Computed values

HSE06 run on LiSnP (space group R-3m, no. 166) finished: calculated band gap = 0.7 eV